Relaxed structures from a DFT study of an O vacancy near the interface of amorphous HfO2 on amorphous Al2O3

They can include metastable forms and reference structures, such as a clean host or a free molecule. Learned potentials proposed many of the starting structures, and made any amorphous part.

A periodic cell (Al104Hf80O315), relaxed in HSE06:
499
Lattice="11 11 0 -11 11 0 0 0 23.3476" pbc="T T T"
Al 3.314 7.17 0.017
Al 3.315 18.171 0.014
O 0.761 4.526 0.151
Hf 0.048 6.561 0.245
O 0.763 15.525 0.15
Hf 0.051 17.561 0.244
Hf 1.198 9.518 0.336
Hf 1.194 20.517 0.341
Hf -6.298 13.299 0.437
Hf 4.702 13.293 0.432
O -1.321 3.075 0.508
O 3.762 5.463 0.526
O -8.588 11.185 0.524
O 2.413 11.187 0.517
O -1.321 14.074 0.508
O 3.765 16.464 0.523
O -3.866 7.259 0.609
O 7.145 7.277 0.593
Hf -2.825 12.839 0.795
Hf 8.172 12.845 0.796
Hf -6.481 9.999 0.963
Hf 4.524 9.998 0.97
O -0.95 8.229 1.149
Hf -2.934 8.943 1.072
Hf 8.076 8.953 1.082
O 1.744 7.621 1.157
O 1.747 18.621 1.155
O -0.938 19.236 1.151
O -6.575 7.83 1.327
O 4.425 7.827 1.331
O -2.407 10.983 1.466
O 8.594 10.99 1.468
O -3.536 4.981 1.585
O -3.537 15.994 1.579
O 1.004 1.956 1.682
O 1.004 12.957 1.676
O -4.681 9.829 1.789
O 6.322 9.829 1.796
Hf -5.65 5.817 1.857
Hf 5.346 5.816 1.862
O -0.822 5.639 2.006
O -6.6 12.149 1.999
O 4.401 12.139 1.992
O -5.941 14.756 1.959
O 5.057 14.752 1.953
O -0.819 16.643 2.006
Hf 0.075 3.783 2.155
Hf 0.077 14.783 2.153
O 0.861 9.885 2.334
O 0.87 20.878 2.343
O -7.58 9.937 2.623
O 3.411 9.932 2.622
O -3.945 12.759 2.605
O 7.054 12.76 2.603
Hf 2.353 11.733 2.745
Hf -8.649 11.731 2.754
O 1.627 4.427 3.073
Hf 2.89 7.995 3.062
Hf -0.35 8.371 3.146
O 1.629 15.425 3.07
Hf 2.897 19.001 3.058
O -2.559 9.036 3.156
O 8.445 9.038 3.162
Hf -0.342 19.359 3.151
Hf -2.571 5.268 3.324
O 3.891 6.272 3.319
Hf -2.57 16.271 3.315
O 3.896 17.278 3.315
Hf -3.607 10.893 3.358
Hf 7.393 10.897 3.368
O -1.458 3.491 3.53
O -4.402 6.464 3.492
O -1.46 14.494 3.526
O -4.4 17.468 3.49
O 1.163 7.223 3.701
Hf -5.706 13.632 3.668
Hf 5.3 13.639 3.664
O 1.175 18.212 3.696
O -7.514 12.829 4.138
O 3.493 12.827 4.131
O -1.582 6.969 4.177
O -1.582 17.966 4.181
O -3.908 3.964 4.332
O -3.908 14.973 4.329
O -9.733 11.856 4.448
O 1.265 11.873 4.433
O -2.036 11.576 4.473
O 8.971 11.569 4.478
Hf 2.616 5.147 4.622
O -6.481 15.231 4.618
O 4.518 15.236 4.61
Hf 2.613 16.162 4.617
Hf -3.533 7.934 4.734
Hf 7.464 7.931 4.734
O 6.361 9.748 4.718
O -4.633 9.755 4.72
O -7.759 8.547 4.93
O 3.238 8.54 4.934
O -0.244 9.177 4.977
O -0.237 20.163 4.982
O 6.461 12.559 5.146
Hf -2.615 13.519 5.05
Hf 8.395 13.513 5.053
O -4.548 12.575 5.157
Hf -0.232 11.128 5.471
Hf 10.771 11.114 5.489
O 1.903 3.514 5.585
Hf -5.281 5.56 5.642
O 1.911 14.522 5.58
O -3.251 6.045 5.745
Hf -5.278 16.553 5.654
O -3.254 17.048 5.757
O -5.231 7.591 5.867
O 5.764 7.584 5.864
Hf -6.352 9.288 6.021
Hf 4.648 9.281 6.018
O 1.328 17.062 6.048
O -0.935 5.095 6.134
O 1.335 6.055 6.052
Hf -0.47 7.186 6.081
O -6.822 11.27 6.095
O 4.18 11.263 6.091
Hf -8.373 12.631 6.105
Hf 2.634 12.635 6.09
O -0.939 16.102 6.145
Hf -0.475 18.191 6.091
O -0.718 2.079 6.182
O -2.425 8.608 6.225
O 8.572 8.613 6.223
O -0.72 13.09 6.176
O 3.814 5.871 6.469
O 3.812 16.883 6.455
O -9.591 11.027 6.832
O 1.411 11.033 6.81
O -2.89 3.177 6.909
O -2.891 14.184 6.909
Hf 0.639 4.136 7.03
O -6.66 13.821 7.014
O 4.348 13.81 7
Hf 0.641 15.136 7.021
Hf -5.354 12.248 7.203
Hf 5.655 12.239 7.188
O 0.923 8.212 7.307
O 0.912 19.213 7.322
O -1.102 10.64 7.396
O 9.903 10.627 7.416
O -4.724 5.006 7.515
Hf -2.57 5.115 7.483
O -3.275 11.831 7.519
O 7.732 11.821 7.509
O -4.726 16.012 7.533
Hf -2.573 16.117 7.49
Hf -3.077 9.842 7.58
Hf 7.93 9.836 7.59
Hf 2.555 6.955 7.657
O -5.117 10.124 7.681
O 5.886 10.115 7.683
Hf 2.55 17.963 7.656
O 1.599 2.432 7.841
O -7.303 8.703 7.832
O 3.705 8.691 7.836
O 1.603 13.428 7.831
O -1.405 6.929 7.853
O -1.419 17.939 7.862
Hf -1.572 1.803 8.088
Hf -1.573 12.805 8.079
Hf 0.638 9.95 8.339
O -0.934 3.809 8.42
O 1.5 5.347 8.415
O -0.928 14.809 8.421
O 1.506 16.339 8.402
Hf 0.648 20.948 8.373
Hf -6.131 15.041 8.637
Hf 4.886 15.03 8.624
O -7.134 11.801 8.686
O 3.873 11.789 8.681
O -5.008 13.368 8.939
O 6.002 13.354 8.926
O 4.101 5.913 9.316
O 4.121 16.892 9.303
O 0.001 0.815 9.377
O -2.615 9.243 9.364
O 8.388 9.236 9.381
Hf -6.726 9.934 9.422
Hf 4.291 9.927 9.414
O -0.002 11.817 9.365
O -2.623 5.485 9.528
O -2.613 16.482 9.54
Hf -8.797 12.682 9.633
Hf 2.213 12.665 9.614
O 3.175 3.537 9.699
O 2.119 10.331 9.726
O 3.188 14.509 9.68
O -8.877 10.343 9.752
Hf -1.561 7.322 9.866
O -0.012 8.703 9.888
Hf -1.568 18.332 9.87
O 2.241 18.311 9.923
O -0.004 19.682 9.922
O -2.115 2.172 10
O 2.218 7.321 9.957
O -5.223 8.462 10.009
O 5.79 8.452 10.025
O -2.117 13.18 9.995
Hf 2.15 5.251 10.313
Hf 2.198 16.234 10.288
O -5.158 10.945 10.434
O 5.857 10.939 10.425
Hf -1.419 4.067 10.531
Hf -1.408 15.057 10.521
O 0.793 3.762 10.551
O 0.796 14.792 10.562
O -5.39 14.987 10.801
O 5.604 14.978 10.784
Hf -6.471 7.143 10.865
Hf 4.528 7.149 10.874
Hf -5.418 12.893 10.883
Hf 5.584 12.889 10.872
O -0.458 6.012 10.976
O -0.474 17.044 11.011
Hf -3.757 9.595 11.061
Hf 7.252 9.603 11.077
O -7.371 8.959 11.236
O 3.632 8.968 11.224
Hf -0.81 0.863 11.305
Hf 1.508 8.922 11.304
Hf -0.814 11.855 11.291
O -7.301 12.512 11.261
O 3.705 12.486 11.254
Hf 1.518 19.893 11.355
O -2.647 7.852 11.466
O -2.626 18.862 11.499
O 1.272 1.453 11.604
O 1.281 12.444 11.587
O -2.753 11.267 11.759
O 8.243 11.275 11.77
O -2.779 4.415 12.025
Al -4.501 4.748 12.047
O 3.206 5.961 12.038
O -4.875 6.489 12.014
O 6.134 6.489 12.036
O -2.752 15.426 12.04
O 3.203 16.954 12.005
O -0.838 2.72 12.126
O -0.011 10.117 12.086
O -0.829 13.706 12.113
Al -4.479 15.748 12.056
O -0.019 21.12 12.107
Al 0.864 3.196 12.237
Al 0.875 14.175 12.228
Al -8.273 12.214 12.741
Al 2.729 12.199 12.735
O -4.536 13.059 12.701
O 6.447 13.065 12.694
Al -0.187 6.402 12.761
Al -0.251 17.262 12.768
O 1.109 18.443 12.826
Al -3.517 7.307 12.964
O -4.158 9.076 12.99
O 6.842 9.079 13.005
Al -3.508 18.314 12.977
O 0.663 4.812 13.09
O 0.644 15.768 13.106
O 2.124 10.421 13.208
O -8.88 10.464 13.229
Al -2.887 12.303 13.326
Al 8.105 12.335 13.323
O 2.228 2.912 13.373
O 2.237 13.901 13.362
O -1.989 6.322 13.553
O -1.925 17.313 13.558
Al 2.731 17.603 13.627
Al 2.929 6.477 13.714
O -6.762 11.647 13.653
O 4.228 11.632 13.663
O -1.176 11.718 13.666
O 9.815 11.738 13.673
O -4.433 4.593 13.838
O -4.406 15.568 13.848
Al -2.639 4.551 13.944
Al 0.33 10.646 13.862
Al -10.672 10.672 13.872
O -7.482 8.197 14.003
O 3.544 8.15 14.007
Al -2.617 15.522 13.96
Al -5.371 12.523 14.197
Al 5.61 12.538 14.195
O -2.384 2.812 14.283
Al -7.432 10.021 14.268
Al 3.566 9.993 14.261
O -2.37 13.785 14.286
O 4.447 5.85 14.519
O -3.985 11.441 14.52
O 7.011 11.472 14.52
O 4.358 16.867 14.474
Al 1.499 4.076 14.678
O -4.276 7.315 14.741
O 6.773 7.292 14.744
Al -4.174 9.668 14.663
Al 6.839 9.711 14.662
Al 1.516 15.075 14.678
O 0.849 1.197 14.895
Al -0.798 2.116 14.901
O 0.869 12.179 14.868
Al -0.78 13.094 14.899
Al -6.128 7.53 15.017
Al 4.938 7.551 15.048
O 2.004 5.797 15.091
Al 5.378 15.615 15.113
O 1.94 16.826 15.072
O -0.188 9.629 15.213
Al -5.557 15.576 15.155
O -0.188 20.634 15.212
O -0.185 3.808 15.333
O -5.84 9.498 15.29
O 5.179 9.485 15.277
O -0.174 14.79 15.338
O -5.753 13.775 15.41
O 5.214 13.811 15.372
O -2.778 9.154 15.619
O 8.222 9.174 15.623
O -2.593 5.195 15.796
O -7.928 10.822 15.785
O 3.054 10.776 15.778
O -2.576 16.182 15.795
Al -2.798 7.271 15.863
Al -2.788 18.294 15.894
O 2.386 3.187 15.993
Al -8.822 12.344 16.042
Al 2.186 12.323 16.032
O 2.392 14.176 15.985
O -1.026 7.06 16.206
O -1.021 18.069 16.202
Al -1.679 10.393 16.345
Al 9.322 10.412 16.348
O -1.347 12.193 16.313
O 9.626 12.21 16.311
Al -0.775 5.175 16.43
Al -0.759 16.166 16.428
Al 0.049 8.436 16.493
Al 0.047 19.449 16.5
O -6.709 7.33 16.679
O 4.345 7.35 16.695
Al 2.255 6.235 16.829
Al 2.265 17.249 16.806
O -5.129 15.875 16.891
O 5.83 15.877 16.871
Al -6.663 10.302 17.004
Al 4.34 10.31 17.002
O 1.622 7.905 17.149
Al 5.499 13.416 17.141
Al -5.479 13.377 17.183
O 1.613 18.914 17.151
Al -3.386 4.672 17.329
O 0.714 5.486 17.346
O 5.283 11.744 17.278
Al -3.346 15.645 17.34
O -5.678 11.702 17.385
O -3.74 13.835 17.375
O 7.24 13.855 17.359
O 0.714 16.494 17.35
O -3.648 7.142 17.47
O -3.628 18.167 17.491
O -0.647 9.682 17.628
O -2.981 10.97 17.6
O 8.014 10.974 17.608
Al -2.469 12.642 17.561
Al 8.499 12.655 17.556
O -0.65 20.698 17.629
O -8.508 12.546 17.748
O 2.471 12.534 17.741
Al 2.542 3.381 17.782
Al -5.389 7.606 17.796
Al 5.637 7.637 17.828
Al 2.527 14.374 17.775
O -1.414 4.38 17.94
O 3.197 5.172 17.902
O -1.418 15.365 17.931
O 3.176 16.162 17.888
O -5.487 9.32 18.008
O 5.539 9.357 18.023
O -8.049 10.068 18.201
O 2.964 10.064 18.205
O -6.586 14.166 18.408
O 4.397 14.162 18.406
Al 4.883 15.976 18.442
Al 4.911 4.984 18.451
Al 2.115 8.652 18.682
Al 6.892 10.246 18.707
Al -4.16 10.272 18.666
Al 2.11 19.654 18.683
O 1.173 3.54 18.95
O 1.161 14.536 18.946
Al 0.152 5.035 19.027
Al 0.157 16.045 19.03
O -1.874 2.054 19.123
O -3.387 5.128 19.068
O -1.853 13.041 19.134
O -3.373 16.12 19.075
O -5.696 6.575 19.161
O 5.333 6.587 19.177
Al -0.307 10.369 19.229
Al -8.311 11.509 19.248
Al 2.682 11.504 19.248
Al -0.303 21.38 19.232
Al -2.995 6.981 19.255
Al -2.982 17.96 19.275
O -1.278 6.886 19.508
O -3.369 8.876 19.476
O 7.66 8.854 19.509
O -1.262 17.864 19.507
Al -2.185 3.842 19.577
O -10.138 11.635 19.557
O 0.856 11.626 19.559
Al -2.174 14.828 19.586
O 0.68 8.982 19.671
O 0.672 19.985 19.67
O 3.059 7.921 19.944
O 3.054 18.93 19.948
O 1.117 6.251 19.956
O 1.127 17.254 19.957
O -4.297 11.431 20.086
O 6.708 11.431 20.087
Al 1.009 2.308 20.202
Al 0.999 13.302 20.197
O -8.24 12.998 20.281
O 2.752 12.994 20.277
O -5.646 15.445 20.263
O 5.349 15.439 20.26
O -1.55 10.773 20.385
O 9.452 10.789 20.383
Al -7.02 14.222 20.388
Al 3.974 14.217 20.384
O -0.735 4.221 20.543
Al 0.004 7.552 20.453
O 3.785 10.649 20.534
O -7.214 10.652 20.53
Al -2.733 12.271 20.522
Al 8.267 12.287 20.522
O -0.731 15.223 20.546
Al 0.011 18.551 20.454
Al 2.69 6.317 20.779
O -3.165 14.032 20.847
O 7.834 14.043 20.849
Al 2.698 17.319 20.78
Al -5.272 6.099 20.965
Al 5.729 6.097 20.98
O -3.743 7.003 20.976
O -3.727 17.984 21
O 2.989 4.544 21.122
Al -7.017 8.899 21.138
Al 3.985 8.895 21.138
O 2.988 15.542 21.12
Al -3.754 8.74 21.185
Al 7.255 8.72 21.216
Al -5.714 11.317 21.249
Al 5.287 11.313 21.247
O -5.928 13.258 21.418
O 5.069 13.252 21.414
O -5.337 9.39 21.536
O 5.669 9.381 21.527
Al -4.607 14.495 21.636
Al 6.386 14.5 21.63
O -6.671 6.977 21.708
O 4.329 6.977 21.713
O 0.497 2.426 21.913
O 0.494 13.424 21.911
Al -1.458 10.629 22.13
Al 9.543 10.641 22.128
O 0.065 8.083 22.162
O 0.064 19.081 22.162
O -2.517 12.016 22.3
O 8.482 12.026 22.299
Al -0.617 3.879 22.354
O -4.59 5.11 22.387
O 1.945 6.361 22.425
O -2.62 9.317 22.424
O 8.391 9.326 22.431
Al -0.615 14.879 22.356
O -4.597 16.103 22.397
O 1.947 17.36 22.425
O -1.554 5.539 22.723
O -1.551 16.539 22.723
O -7.872 8.982 22.778
O 3.132 8.98 22.78
Al 2.513 4.582 22.896
O -10.927 10.955 22.883
O 0.072 10.952 22.881
Al 2.516 15.582 22.894
O -5.831 11.409 23.026
O 5.176 11.401 23.024
O -8.162 13.823 23.232
O 2.84 13.822 23.229
Al 1.363 1.584 23.291
Al -3.22 5.729 23.33
Al 1.362 12.583 23.285
O -4.371 13.734 23.294
O 6.625 13.737 23.289
Al -3.22 16.74 23.322
